DFT results

At the DFT (r2SCAN) level, Hf₅AlPb₂ in I4/mcm, tetragonal shows a computed electronic band gap Eg with SOC included of 0.00 eV.
At the r²SCAN+U shifted to the HSE06 gap level, Na₂CoCl₄ in Pnma, orthorhombic shows a RI at 589 nm (along a) of 1.62, a refractive index nb at 589 nm of 1.62 and a refractive index nc at 589 nm of 1.64. When it is measured, the refractive index is 1.55 (at 589 nm, least principal value).